compound & method & remark & separated-electrode WF [eV] & unrelaxed work of separation [J/m2] \\
\hline
Al₂O₃ covered by crystalline Zr₃Hf & r²SCAN & a learned potential made the glass & 3.976 & 3.940 \\